First-principles data

α-cristobalite SiO2(101) with 4.9 single silanols per nm², reaction O-Ti(OEt)3* + H2O → O-Ti(OH)(OEt)2* + EtOH (co-reactant's ligand exchange; following O-H* + Ti(OEt)4 → O-Ti(OEt)3* + EtOH; the grafted Ti is bonded to one O of the surface), 1.63 nm² cell
functional: r2SCAN+rVV10
remark: charges from the smooth valence density
Bader partial charge q of the Ti reaction center in the transition state: 2.29 e